Simulation summary

Within r2SCAN+rVV10, the reaction O-TaCl2(OH)2* + H2O → O-TaCl(OH)3* + HCl (co-reactant's ligand exchange; following O-H* + TaCl5 → O-TaCl4* + HCl and then O-TaCl4* + H2O → O-TaCl3(OH)* + HCl and then O-TaCl3(OH)* + H2O → O-TaCl2(OH)2* + HCl; the grafted Ta is bonded to one O and one OH of the surface) on OH-terminated α-cristobalite SiO2(101) with 4.9 OH nm⁻² as single silanols (slab area 1.63 nm² per cell) (remark: not checked against measurements) is found to have an adsorption energy before reaction (negative if bound) of -0.88 eV, a reaction energy (from the separated reactants to the separated products) of 0.60 eV, a reaction energy (from the separated reactants to the separated products, at the best site found) of 0.12 eV, a reaction energy (from the separated reactants to the adsorbed products, before desorption) of 0.03 eV and a desorption energy of the gaseous product of 0.57 eV.